Calculated properties

At the rev-vdW-DF2//r2SCAN+rVV10 level, the etch step *In + *OH + HCl(g) + H2O(g) → *In-Cl + H2O(g) + H2O(g) (HCl turning OH into H2O, with H2O as the proton's relay) on hydroxylated bixbyite In<sub>2</sub>O<sub>3</sub> (111) surface at a bridging-OH density of 3.4 nm⁻² (periodic slab with a lateral area of 1.78 nm²) (remark: not checked against measurements; includes a rearrangement after desorption) shows a combined desorption energy of the two volatile products of 1.31 eV.